DFT results

According to r2SCAN+rVV10, the etch reaction GaF3(s) + 2 H2O(g) → GaF(OH)2(g) + 2 HF(g) of bulk solid phase of GaF$_3$ [R-3c] has an overall reaction energy per atom removed of 3.31 eV.